Computed values

PBE0-D3(BJ) on r²SCAN+rVV10 geometries gives the reaction Ga-O + NH3 → Ga-NH2 + H-O of one molecule with one Ga-O bond in amorphous InGaZnO4 (at one 1.84 Å bond picked as typical, with the attacked Ga bonded to 4 O, and the leaving O to 2 Ga and 1 Zn at angles of 115° and 122° to the bond) (remark: a learned potential made the glass) a computed gap of the cell at Γ (before the molecule comes) of 3.34 eV and a computed gap of the cell at Γ (with the molecule beside it, before it reacts) of 3.40 eV.
rev-vdW-DF2 gives the reaction Al(CH$_3$)$_2$* + NiCl$_2$* → Al(CH$_3$)$_2$Cl* + NiCl* on the Al-terminated NiAl(100) surface (remark: this method puts whole depositions too far uphill) a reaction energy (each species adsorbed separately) of 0.03 eV.
TASK on r²SCAN geometries predicts that oxygen-doped AlSb (F-43m) with a dopant concentration of 5.4×10²⁰ atoms/cm³ (3.12% of the antimony replaced) (periodic neutral dopants, r2SCAN+rVV10 lattice of the undoped material, dopant site symmetry 3m, SOC not included) (remark: not checked against measurements) has a share of the conduction band edge on O of 0.4 % and a spin splitting of the conduction band edge (minority minus majority) of 0.047 eV.
PBEsol on HSE06 geometries gives Zr on La's site next to interstitial O in hexagonal La2O3 [P-3m1] (charge +2, spin 1/2, about C1 symmetry, nucleus: O with 1 O at 1.33 Å and 4 La at 2.60 to 2.82 Å, 1.33 Å from the atom with the most spin) an isotropic ¹⁷O hyperfine coupling a of -12.8 MHz, an axial ¹⁷O hyperfine coupling b (A∥ = a + 2b) of -49.3 MHz, a quadrupole coupling eQVzz/h of ¹⁷O of -14.8 MHz and a net spin on the atom (in its Voronoi cell) of 0.287 electrons.
LAK ΔSCF on r²SCAN geometries gives an O atom (neighbours Zn at 1.98 Å (which has 5 O), In at 2.05 Å (5 O), In at 2.14 Å (6 O), In at 2.21 Å (6 O)) in amorphous In-Ga-Zn oxide (In:Ga:Zn = 1:3:2) (defect-free, quenched sample 6) (remark: not checked against measurements; a learned potential made the glass) a core-level O 1s binding-energy shift (relative to its element's mean in the defect-free film) of -0.22 eV.
optB86b-vdW on r²SCAN geometries gives Ga on Ta's site in TiTaN2 [I41/amd] (an ordered alloy) (remark: not checked against measurements) a solution energy (against bulk Ga and bulk Ta) of 2.68 eV.
r2SCAN gives an O atom (bonded to 1 In, 1 Ga and 2 Zn; 3.10 Å from the defect) at interstitial H (charge +1; as a hydroxyl; nearest metals Ga at 2.2 Å, Ga at 2.4 Å, Zn at 2.5 Å, In at 3.0 Å and In at 3.0 Å) in amorphous In-Ga-Zn oxide (In:Ga:Zn = 3:2:1) (remark: such values missed their lab check; a learned potential made the glass) a quadrupole coupling C_Q of ¹⁷O of -4.45 MHz and a field-gradient asymmetry η of 0.10.
LAK on r²SCAN geometries predicts that germanium-doped c-BN (F-43m) (Ge on 6.25% of N sites, 5.3×10²¹ Ge atoms per cm³) (ordered neutral dopants, r2SCAN lattice parameters of the pristine host, site symmetry -43m, spin-orbit coupling neglected) (remark: not checked against measurements; another form is close in energy, and other methods may prefer it; its carriers are neither clearly free nor bound; the valence band edge is ill-defined) has a computed mean energy of the majority-spin Ge p level in the gap (above the valence band edge) of 1.49 eV, a computed bottom of the majority-spin Ge p level in the gap (above the valence band edge) of 1.09 eV, a computed top of the majority-spin Ge p level in the gap (above the valence band edge) of 1.98 eV, a filling of the majority-spin Ge p level in the gap of 100 % and a share on Ge of the majority-spin Ge p level in the gap of 35 %.
RPBE//rev-vdW-DF2 predicts that the step Ru(acac)3* → Ru(CH$_3$C(O)CHC(CH$_2$)O)(acac)2* + H* on the (0001) face of ruthenium precovered by 5.7 CO adsorbates per nm² (1.59 nm² cell, acac: acetylacetonate) (remark: the reactant is unbound in this method, so this means little) has an activation barrier from the adsorbed reactant of 0.39 eV.
r²SCAN with semicore states gives an In atom (bonded to 6 O at 2.09 to 2.40 Å) in amorphous In-Ga-Zn-O (In:Ga:Zn = 5:1:6) (no defects, quench #6) (remark: such values missed their lab check, which had only other elements; a learned potential made the glass) a quadrupole coupling C_Q of ¹¹⁵In of 166 MHz.
r²SCAN+rVV10//rev-vdW-DF2 predicts that CHCHCHCHCH* → CHCHCH* + C$_2$H$_2$* on Co/Si-terminated CoSi$_2$(110) (remark: not checked against measurements) has a reaction energy (each species adsorbed separately) of -1.28 eV.
DD-PBE0 on HSE06 geometries predicts that Sn on Si's site next to Sn on Si's site in α-quartz SiO2 [P3221] (charge -1, spin 1/2, about C1 symmetry, nucleus: O with 1 Si at 1.60 Å and 1 Sn at 1.97 Å, 3.86 Å from the atom with the most spin) (remark: a lower, rearranged state exists) has an isotropic ¹⁷O hyperfine coupling a of -78.3 MHz, an axial ¹⁷O hyperfine coupling b (A∥ = a + 2b) of -14.6 MHz, a quadrupole coupling eQVzz/h of ¹⁷O of -4.85 MHz and a net spin on the atom (in its Voronoi cell) of 0.094 electrons.
LAK on r²SCAN geometries predicts that an In atom (bonded to 5 O at 2.09 to 2.25 Å) in amorphous In-Zn oxide (In:Zn = 1:3) (defect-free, quenched sample 7) (remark: such values missed their lab check, which had only other elements; a learned potential made the glass) has a quadrupole coupling C_Q of ¹¹⁵In of 278 MHz.
RPBE on r²SCAN geometries gives vacancy-mediated migration of W in RuSi [Pm$\bar{3}$m] (on the Ru sublattice, in a pair with one Ru vacancy) (remark: not checked against measurements; activation energies built on it missed their lab check) a migration barrier (in all three dimensions) of 3.31 eV and a top of the highest hop in which the guest moves (above the lowest guest-vacancy pair) of 3.31 eV.
HSE06 on r²SCAN geometries gives an O atom (bonded to 2 In and 2 Zn; 3.34 Å from the defect) at an O vacancy holding one H (charge +1; as H on metal; the missing O was bonded to 1 In and 3 Zn; nearest metals Zn at 1.8 Å, Zn at 1.8 Å, Zn at 2.0 Å, In at 2.4 Å and Ga at 3.6 Å) in amorphous In-Ga-Zn-O (In:Ga:Zn = 1:1:4) (remark: such values missed their lab check; a learned potential made the glass) a quadrupole coupling C_Q of ¹⁷O of -1.92 MHz.
r²SCAN + T-matrix and Boltzmann transport gives a S-on-O substitution (S$_{O}$) in monoclinic Ga$_2$O$_3$ (three-coordinated O site next to two octahedral Ga, defect charge +2, S relaxed away from the ideal site, carrier scattering omitted, defect concentration 1×10²⁰ cm⁻³, average over directions) (remark: this method missed its lab check on dopants that give free carriers; the defect's scattering is probably a little low) a lattice thermal conductivity at 200 K of 22.1 W/(m K), a lattice thermal conductivity at 400 K of 11.2 W/(m K) and a lattice thermal conductivity at 600 K of 7.64 W/(m K).
LAK on r²SCAN geometries predicts that an In atom (with a share of the trapped electrons; neighbours O at 2.21, 2.25, 2.30, 2.31 and 2.32 Å; nearest metal Ga at 2.75 Å; 1.69 Å from the defect) at an O vacancy with one H 2.3 Å away (charge -1; as H on metal; the missing O was bonded to 1 In, 2 Ga and 1 Zn; the metals nearest to the vacant site are Ga at 1.6 Å, In at 1.7 Å, Ga at 2.5 Å, Zn at 2.6 Å and In at 3.7 Å) in amorphous In-Ga-Zn-O (In:Ga:Zn = 1:2:1) (remark: such values missed their lab check, which had only other elements; a learned potential made the glass; metals trap two of the electrons, and in HSE06 such forms are almost never as stable as charge +1) has a quadrupole coupling C_Q of ¹¹⁵In of -194 MHz and a field-gradient asymmetry η of 0.34.
rev-vdW-DF2 gives the reaction AlH2(dmap)* → AlH(dmap)* + H* on Al/Cu-terminated η2-CuAl(001) (axes b < c < a) (dmap: 1-dimethylamino-2-propoxide) (remark: this method missed its lab check) an activation barrier from the adsorbed reactant of 0.76 eV and an energy of the transition state relative to the gas-phase reactant of -1.91 eV.
B3LYP-D4/C-PCM predicts that the second transition state in the aqueous oxidation of the Si-Ge bond of Si(GeH3)(OH)2-GeH3 (a cluster model of SiGe) by H2SO5 (3 further explicit waters, etchant at 1 mol/L, its parts already together, multistep oxidation; at this point: Ge-O forms, Si-Ge breaks, O-O breaks and 2 H transfers) has a Si-Ge distance (bond to the leaving group) of 2.467 Å and a magnitude of the imaginary frequency of 401 cm-1.
ωB97M-V without VV10//ωB97X-D3(BJ) predicts that gaseous W(CO)4(thf) (name: tetracarbonyl(tetrahydrofuran)tungsten) (remark: not checked against measurements) has a mean static electronic polarizability of 24.3 Å³.
r²SCAN on HSE06 geometries gives the Mg–O complex (Mg$_{B}$–O$_{N}$) in hexagonal BN (experimental lattice parameters, q = +1, S = 1/2, approximately Cs symmetry) a net spin on all the B atoms of 0.02 electrons, a net spin on all the Mg atoms of 0.00 electrons, a net spin on all the N atoms of 0.98 electrons and a net spin on all the O atoms of 0.00 electrons.
r2SCAN predicts that a Zn atom (bonded to 5 O; to 4 O without the defect; 3.85 Å from the defect) at interstitial H (charge -1; as H on metal; nearest metals Zn at 1.6 Å, Zn at 1.6 Å, Ga at 2.7 Å, Ga at 3.0 Å and Ga at 3.4 Å) in gallium zinc oxide (amorphous, 1 Ga per 1 Zn) (remark: such values missed their lab check; a learned potential made the glass; usually not the lowest form at this charge; includes a lasting rearrangement of the glass) has a quadrupole coupling C_Q of ⁶⁷Zn of 21.2 MHz and a field-gradient asymmetry η of 0.63.
HSE06 predicts that interstitial oxygen near the interface between amorphous Al$_2$O$_3$ and the underlying amorphous InGa$_3$Zn$_2$O$_8$ (1.9 Å into the amorphous InGa3Zn2O8 from interface 1, bonded to 2 Ga + 1 Zn at charge +1, bonded to 1 Ga + 1 In + 1 Zn at charge -2) (remark: one site in one model; includes a wider rearrangement of the stack; the defect moves or rebonds away from this site; not converged with the cell's size; this method missed its lab check) has a transition level above valence band of amorphous InGa3Zn2O8 (0/-2) of 1.79 eV, a transition level below conduction band of amorphous InGa3Zn2O8 (0/-2) of 1.07 eV, a transition level above valence band of amorphous Al2O3 (0/-2) of 1.54 eV and a transition level below conduction band of amorphous Al2O3 (0/-2) of 3.90 eV.
G0W0@ωB97X-D3(BJ)//ωB97X-D3(BJ) predicts that gaseous CrCpF (name: (cyclopentadienyl)fluorochromium) (remark: not checked against measurements) has a binding energy of occupied level 1 (counted from the highest, with levels of like energy grouped) of 7.4 eV, a binding energy of occupied level 2 (counted from the highest, with levels of like energy grouped) of 8.8 eV, a binding energy of occupied level 3 (counted from the highest, with levels of like energy grouped) of 9.4 eV, a binding energy of occupied level 4 (counted from the highest, with levels of like energy grouped) of 9.7 eV, a binding energy of occupied level 5 (counted from the highest, with levels of like energy grouped) of 9.7 eV and a binding energy of occupied level 6 (counted from the highest, with levels of like energy grouped) of 10.5 eV.
r²SCAN with HSE06 band edges predicts that a B-on-Zr substitution (B$_{Zr}$) in t-ZrO$_2$ (at chemical potentials of 0 eV (B) and 0 eV (Zr) with respect to the elemental reference phases) (remark: not checked against measurements) has a formation energy with Fermi level at valence band top (charge 0) of 7.78 eV.
RPBE//r²SCAN+rVV10 gives the etch step *Ga + *NH + HF(g) + H2O(g) → *Ga-F + *NH-H + H2O(g) (HF splitting its H-F bond over Ga and NH, with H2O as the proton's relay) on GaN(10-10), with one NH2 on each top Ga and one H on each top N (0.99 nm² cell) (remark: not checked against measurements) a co-adsorption energy of both molecules before reaction (negative if bound) of -0.76 eV, a reaction energy (from the separated reactants to the separated products) of 2.10 eV, a reaction energy (from the separated reactants to the separated products, at the best site found) of 1.40 eV and a reaction energy (from the separated reactants to the adsorbed products, before desorption) of 1.70 eV.
HSE06 gives a Si vacancy with added 2 H near the interface of nitrided SiO2 on 4H-SiC(11-20) (2.2 Å from interface 1, 4H-SiC side) (remark: one site in one model; a broken-symmetry spin state; not checked against measurements) a binding energy (positive if bound) relative to 2 free H atoms (charge -1 before and after) of 8.67 eV.
r2SCAN predicts that a Ga atom (bonded to 4 O; 3.20 Å from the defect) at an O vacancy holding two H (charge +2; as one H on metal and a hydroxyl; the missing O was bonded to 4 Zn; nearest metals Zn at 1.8 Å, Zn at 2.1 Å, Zn at 2.7 Å, Zn at 2.9 Å and Ga at 3.5 Å) in amorphous In-Ga-Zn-O (In:Ga:Zn = 1:3:6) (remark: such values missed their lab check; a learned potential made the glass) has a quadrupole coupling C_Q of ⁷¹Ga of -15.9 MHz and a field-gradient asymmetry η of 0.51.
r2SCAN gives an O atom (bonded to 4 Zn; 3.54 Å from the defect) at interstitial H (charge -1; as a hydroxyl; nearest metals Zn at 2.5 Å, Zn at 2.5 Å, Zn at 2.6 Å, Zn at 2.6 Å and Zn at 2.9 Å) in gallium zinc oxide (amorphous, 1 Ga per 5 Zn) (remark: such values missed their lab check; a learned potential made the glass; it may ionize in a larger cell; metals trap two of the electrons, and in HSE06 such forms are almost never as stable as charge +1; includes a lasting rearrangement of the glass) a quadrupole coupling C_Q of ¹⁷O of 3.06 MHz and a field-gradient asymmetry η of 0.45.
r²SCAN+rVV10 predicts that an antipolar Pbca Hf$_{0.5}$Zr$_{0.5}$O$_2$ (001) slab in vacuum (6 cation layers) (indexed with a = 10.0 Å, b = 5.2 Å, c = 5.1 Å, alternating Hf/Zr layers, coverage of 2 H$_2$O per 53 Å² surface cell on each side) (remark: not checked against measurements; the bare film is only metastable; sensitive to the arrangement of H) has a change in ionisation energy from the bare film (from the bulk band edge, mean of both faces) of -0.86 eV.
ωB97M-V/SMD//B3LYP-D4 predicts that the aqueous oxidation of the Si-As bond of SiH2(OH)-AsH2 (a cluster model of arsenic-doped silicon) by H2O2 with F⁻ (1 mol dm⁻³ preassociated etchant, 3 further water molecules treated explicitly, oxidation in more than one elementary step) (remark: this method missed its lab check) has a Gibbs energy of the product complex relative to the separated reactants (25 °C) of -375.3 kJ/mol.
r²SCAN+rVV10 on rev-vdW-DF2 geometries gives an ordered monolayer of the phosphonic acid C6H7O3P (R-PO(OH)2 → RPO3* + H2, R = phenyl) on bare Ni(111) (remark: this kind of calculation missed its lab check) a packing density with the lowest energy per molecule (out of 3.21, 3.85 and 4.81) of 3.85 molecules/nm².